Computed values

Calculations on tin in aluminum at 600 K with r²SCAN yield a Gibbs energy of GB segregation of -0.684 eV, a segregation energy at the most favorable site of -0.892 eV and a solute-induced volume change ΔV per solute atom of 11.1 Å3.
With r2SCAN+rVV10, we obtain for R-3m PdCoO2(01-15) on Fm-3m HfN(100) a work of separation (WoS) of 3.24 J/m^2, a smallest cross-interface atomic separation of 2.03 Å and a Φ(PdCoO2) − Φ(HfN) of 3.53 eV.